Simulation summary

YAP (yttrium orthoaluminate) by HSE -> calculated band-gap energy 7.35 eV
Cs4Pt3Hg10 (I4/mmm) by r²SCAN -> calculated band-gap energy 0.00 eV
ZrAgRbS3 (Cmcm) by HSE -> calculated band-gap energy 1.63 eV
MoNb15O40F (C2) by DD-r2SCANH with spin-orbit coupling -> calculated band-gap energy 3.91 eV